Q: What does DFT-r2SCAN give for the (110) surface of Sc4RuPd3 (space group P4/mmm) (4.5 Å film)?
A: The average nearest-neighbor distance ⟨dNN⟩ is 2.634 angstrom, the z_max − z_min of the slab's atomic positions is 2.362 angstrom and the closest atom–atom distance is 2.581 angstrom.